Q: What does DSH give for K2Mg2PAs (P4mm)?
A: The calculated smallest direct gap is 2.563 eV.

Task: estimate the HSE06 result for Ba2MgO6W (Fm-3m) (on the lattice of Ba2CdWO6).
Answer: calculated smallest direct gap 4.277 eV

Q: What does GFN1-xTB (tight binding) give for SiGe (P-6m2) (+1.2% shear strain between [0001] and [11-20]) (remark: doubtful: the gap is so narrow that the bands may be crossed or inverted)?
A: The calculated smallest direct gap is 0.984 eV.

Task: estimate the HSE06 result for TiZrSSe$_{3}$ (P3m1) (same cell size and shape as TiPtSSe$_{3}$) (remark: doubtful).
Answer: calculated smallest direct gap 0.747 eV

Task: estimate the HSE06 result for Cd2ThS4 (Cmmm) (on the lattice of Ca2ThS4).
Answer: calculated smallest direct gap 1.157 eV

Q: What does QSGW give for CdI2-type SnSe$_{2}$?
A: The calculated smallest direct gap is 2.139 eV.
Measurements on it find a smallest direct gap of 1.97 eV (CdI2 type, single crystal, 77 K, allowed direct transitions, optical absorption edge).

Q: What does r2SCAN give for Zn$_{4}$S$_{2}$SeTe (R3m)?
A: The calculated smallest direct gap is 0.801 eV.

Q: What does GFN1-xTB (tight binding) give for W$_{2}$MoS$_{4}$Se$_{2}$ (P-6m2) (remark: doubtful: it relaxed to a cell whose proportions differ from the given one's by over 8%)?
A: The calculated smallest direct gap is 1.647 eV.